Q: What does rev-vdW-DF2 give for NH2* dissociation to NH* + H* at the (10-15) surface of ruthenium (remark: not checked against measurements)?
A: The reaction energy (each species adsorbed separately) is -0.06 eV.